Computed values

Task: estimate the r²SCAN+rVV10 result for LiAuI4 [P2_1/c, No. 14].
Answer: 46 component of the elastic stiffness tensor in Voigt notation 3.0 GPa